Simulation summary

a learned potential, quasi-harmonic to first order, on a structure that the potential relaxed and DFT didn't gives Hf₄Ru₅Si in R-3m, rhombohedral a thermal expansion coefficient along the c axis at 300 K from a machine-learned potential of 5.8 ppm/°C.